First-principles data

With HISS, we obtain for Cu on B's site in cubic BAs [F-43m] (net spin 1 μB at charge -1 and 0 μB at charge -2) (remark: such values missed their lab check) an energy released on relaxing charge state -1 from the equilibrium geometry of charge state -2 to its own of 0.13 eV, a Huang–Rhys factor for lattice relaxation after the charge-state change -2 → -1, evaluated in charge state -1 of 5.2, an effective phonon energy at charge -1, -1/-2 configuration coordinate of 24 meV, an energy released on relaxing charge state -2 from the equilibrium geometry of charge state -1 to its own of 0.12 eV, a Huang–Rhys factor for lattice relaxation after the charge-state change -1 → -2, evaluated in charge state -2 of 5.1 and an effective phonon energy at charge -2, -1/-2 configuration coordinate of 24 meV.
With DFT-r2SCAN, we obtain for a complex of gallium incorporated on the silicon sublattice and a carbon-site vacancy (Ga_Si–V_C) in 4H-silicon carbide (4H polytype, charge -1, on the C site with 4 Si at 1.89 Å and the Si site with 4 C at 1.89 to 1.90 Å, atom: C with 3 Si at 1.85 to 1.89 Å and 1 Ga at 2.08 Å, 2.1 Å from the defect) (remark: the vacancy's electrons may be shared out unevenly) a net Bader charge on C in the ground state of -2.51 e and a shift in the QTAIM atomic charge of C from its value in the defect-free crystal of 0.26 e.
Calculations on a bilayer of ZrSSe (Se-Zr-S from the bottom) on SnSe2 in AbC CbA stacking (sites lettered from the bottom, anions in capitals, strained to a common lattice) with rev-vdW-DF2 (remark: not checked against measurements; sensitive to the choice of valence shells) yield an energy referenced to the AbC AcB stacking order of 65.89 meV per unit cell and an interlayer distance between facing atomic planes of 3.622 Å.
With rev-vdW-DF2, we obtain for the reaction CoH(PF3)4* → Co(PF3)4* + H* on Co/Si-terminated CoSi(100) precovered with 20.5 Co per nm² (1.56 nm² cell) (remark: this method missed its lab check on clean surfaces' barriers; it may split as it lands) a forward activation barrier from the adsorbed reactant of 0.26 eV.
Calculations on the reaction Hf(HN(CH3)2)(N(CH3)2)Cp(NH)* → Hf(N(CH3)2)Cp(NH)* + HN(CH3)2* on Hf/N-terminated HfN(100) with optB88-vdW//rev-vdW-DF2 (remark: this method puts whole depositions too far uphill) yield a reaction energy for separately adsorbed reactants and products of -1.21 eV.
With LAK on r2SCAN geometries, we obtain for the O atom (of those within 4 Å) whose 1s level changes most at interstitial H (charge -1) in amorphous Ga-Zn oxide (Ga:Zn = 2:1) (remark: such values missed their lab check; a learned potential made the glass; some sites include a lasting rearrangement of the glass; most sites probably have a lower form) a 32-site mean of the magnitude of C_Q = eQV_zz/h for O-17 of 4.13 MHz, a smallest absolute ¹⁷O NQCC (C_Q) of 32 oxygen sites of 2.03 MHz, a highest absolute value of C_Q(¹⁷O) across 32 sites of 5.97 MHz, a ¹⁷O NQCC (C_Q) magnitude scatter (1σ, N = 32 sites) of 1.18 MHz, a ¹⁷O C_Q magnitude (mean of the 14 sites with 2 Ga and 1 Zn neighbors) of 4.50 MHz and a ¹⁷O C_Q magnitude (mean of the 4 sites with 2 Ga and 2 Zn neighbors) of 2.50 MHz.
With r2SCAN+rVV10, we obtain for GaN (wurtzite), Ca content 8.33% and Ti content 8.33% of cation sites ((0001) film at -2% biaxial strain, one quasi-random Ga40Ca4Ti4N48 cell, lowest unconstrained path found for polarization reversal in 48 formula units) (remark: not checked against measurements) a polarization switching barrier of 102.3 meV per formula unit.
Calculations on the reaction 1/2 [CoCl2]2(g) + 1/3 B2H6(g) → Co(s) + 2/3 BCl3(g) + H2(g) with r2SCAN+rVV10//rev-vdW-DF2 (remark: this method missed its lab check, putting depositions too far uphill) yield an electronic reaction energy ΔEr of -1.09 eV, a Gibbs free energy of reaction at 200 °C and 1 bar partial pressure of each gas of -1.48 eV, a Gibbs free energy of reaction at 300 °C and 1 bar partial pressure of each gas of -1.54 eV and a Gibbs free energy of reaction at 400 °C and 1 bar partial pressure of each gas of -1.60 eV.
Calculations on nitrogen on the arsenic sublattice at the Ga-core 30° Shockley partial dislocation in cubic gallium arsenide [F4̄3m] (Burgers vector 1/6⟨112⟩, line along ⟨110⟩, glide plane (111), core structure: glide set, with its core atoms paired along the line, one defect per 16.0 Å of line) with DFT-r2SCAN (remark: this method missed its lab check in Si) yield a dislocation binding energy of the defect with charge 0, positive if attractive of 0.44 eV.
With TASK on r2SCAN geometries, we obtain for GaAlAs2 (P-4m2) with C on 12.5% of the Ga sites (1.4×10²¹ cm⁻³) (ordered alloy, periodic array of neutral dopants, at the undoped r2SCAN lattice, no spin-orbit coupling) (remark: not checked against measurements; its carriers are neither clearly free nor bound) a VBM energy of the doped crystal relative to the pristine VBM, after alignment at the host cores of 0.000 eV, a spectral weight PKm(k) of the valence band edge state of 94 %, a C-projected weight of the valence-band edge of 1.0 % and a VBM spin splitting (minority − majority) of 0.026 eV.
Calculations on an O atom (bonded to 1 In and 2 Ga; 2.80 Å from the defect) at interstitial H (charge -1; as a hydroxyl; nearest metals Ga at 2.3 Å, Zn at 2.6 Å, In at 2.7 Å, Ga at 2.7 Å and Ga at 3.0 Å) in amorphous In-Ga-Zn oxide (In:Ga:Zn = 3:2:1) with LAK on r2SCAN geometries (remark: such values missed their lab check; a learned potential made the glass; it may ionize in a larger cell; metals trap two of the electrons, and in HSE06 such forms are almost never as stable as charge +1) yield a nuclear quadrupole coupling constant C_Q of ¹⁷O of 4.97 MHz.
With PBE0-D3(BJ) on r2SCAN+rVV10 geometries, we obtain for the reaction Sn-O + H2 → Sn-H + H-O of one molecule with one Sn-O bond in ZnSnO₃ with an amorphous structure (at one 2.18 Å bond picked as typical, with the attacked Sn bonded to 6 O, and the leaving O to 1 Zn and 2 Sn at angles of 96° and 118° to the bond) (remark: the same calculation in r2SCAN+rVV10 missed its lab check on reaction energies; a learned potential made the glass; the search is unsure in glasses with a metal; reducing the cations instead may be far more favourable; the molecule falls apart with no barrier) a reaction energy relative to the gas-phase molecule and the pristine glass (negative = exothermic) of 1.14 eV.
With rev-vdW-DF2, we obtain for CH3 adsorbed on Si-terminated NbSi2(10-12) precovered with 5.2 I per nm² (1.53 nm² cell) a shortest C–Si bond length between adsorbate and surface of 1.90 Å and a C–H bond length in the adsorbate of 1.10 Å.
With HSE06 on r2SCAN+rVV10 geometries, we obtain for Hf₀.₅Zr₀.₅O₂:(Ca,Ta) in the polar Pca2₁ phase, on 3.12% and 6.25% of cation sites respectively (stress-free, one quasi-random Zr15Hf14Ta2CaO64 cell, lowest unconstrained path found for polarization reversal in 32 formula units) (remark: not checked against measurements) a polarization switching barrier of 61.8 meV per formula unit.
Calculations on one additional Br atom incorporated in an amorphous Ti₃₇Al₂₇C₃₆ matrix (mean over cells) with DFT-r2SCAN (remark: not checked against measurements; a most stable site has a host atom moved to another place, and a lower one may have been missed; a site's energy may be too low, if the glass itself settled; the chain of hops may not join up in DFT; the glass itself settled at a site, which makes this unsure; a learned potential made the glass) yield a ZPVE correction to the diffusion activation energy of -0.01 eV.
With DFT-PBEsol, we obtain for Hf solute substituting for W at the screw dislocation with Burgers vector 1/2⟨111⟩ in cubic tungsten [Im3̄m] (Burgers vector 1/2⟨111⟩, line along ⟨111⟩, one defect per 8.2 Å of line) a nearest-neighbor distance of Hf in the bulk of 2.77 Å and a Löwdin atomic charge on Hf (bulk) of -0.13 e.
With r2SCAN on r2SCAN+rVV10 geometries, we obtain for a C atom (bonded to 3 H and N; one of 2 alike) of intact adsorbed SiH3(NMe2) on TiN(100) (clean surface) (coverage 0.86 per nm²) (remark: the hole is probably overscreened in this small cell) a Bader charge on core-ionised C, counting the hole's positive charge of -0.81 e and an adsorbate Bader electron gain in the core-hole state (overstates charge transfer) of 0.50.
With optB88-vdW//rev-vdW-DF2, we obtain for the elementary step HI* → H* + I* on the (111) surface of Al₃Sc terminated by both Al and Sc, pre-covered with 6.0 I per nm² (1.16 nm² cell) (remark: the same calculation in rev-vdW-DF2 missed its lab check on clean surfaces' barriers) a forward activation barrier from the adsorbed reactant of 0.24 eV, an activation energy of the reverse reaction from the separately adsorbed products of 1.37 eV and an energy of the activated complex relative to the reactant in the gas phase of -0.06 eV.
Calculations on a complex of oxygen incorporated on the phosphorus sublattice and sulfur incorporated on the phosphorus sublattice (O_P–S_P) in cubic gallium phosphide (charge +1, spin 1/2, about Cs symmetry, nucleus: P with 4 Ga at 2.36 Å, 5.98 Å from the atom with the most spin, mean of 2 alike) with DFT-HSE06 (remark: this charge is never the stable one) yield a net spin within the atom's Voronoi cell of 0.017 electrons, a PAW-sphere s spin population of the atom of 0.002 electrons and an atomic p spin population ρp (PAW sphere) of 0.008 electrons.
Calculations on a complex of strontium incorporated on the hafnium sublattice and an oxygen-site vacancy (Sr_Hf–V_O) in baddeleyite-type hafnium oxide (on the O site with 3 Hf neighbours at a mean 2.08 Å, net spin 0 μB at charge 0 and 1 μB at charge -1) with DFT-r2SCAN (remark: such barriers missed their lab check, and real ones can be far lower) yield an Eb,n (classical, CC diagram, q = 0 before capture) of 0.01 eV and an Eb (Marcus), electron capture, q = 0 of 0.01 eV.
Calculations on the gas-phase ion-pair formation e⁻ + Ti(OMe)4(SMe2) → Ti(OMe)3(SMe2)⁺ + OCH3⁻ + e⁻ with B2GP-PLYP-D3(BJ)//ωB97X-D3(BJ) (remark: not checked against measurements) yield a thermodynamic threshold (T = 0 K) of 7.28 eV.
Calculations on the reaction Rh(CH2CHCHCH2)(Cp)* + O* → Rh(cyclo[CCHCHCHCH])(CH2CHCHCH2)* + OH* on Rh(100) with RPBE//rev-vdW-DF2 (remark: an adsorbate's ring lies on the surface, and has nearly left its metal; a lower path, on which other bonds change too, may exist) yield an activation energy relative to the separately adsorbed reactants of 1.58 eV.
With ωB97X-D3(BJ), we obtain for the gas-phase reaction PtHCl(CO)₂ + H₂ → PtH₂(CO)₂ + HCl a ΔS‡(298 K, 1 bar) relative to separated reactants on the singlet surface of -115.0 J/(mol K) and a zero-point energy correction to the activation enthalpy from separated reactants (singlet pathway) of 9.9 kJ mol⁻¹.
Calculations on arsenic incorporated on the oxygen sublattice (As_O) in ordered inverse spinel zinc orthostannate [P4₁22] (on the 8d site with 3 Zn + 1 Sn neighbours at a mean 2.04 Å) with DD-RSH-CAM (remark: the host's gap may be too wide; this method missed its lab check) yield a (+5/+3) thermodynamic transition level above the valence band edge of 2.87 eV, a (+5/+3) thermodynamic transition level below the conduction band edge of 1.91 eV, a (+3/+1) thermodynamic transition level above the valence band edge of 3.12 eV and a (+3/+1) thermodynamic transition level below the conduction band edge of 1.66 eV.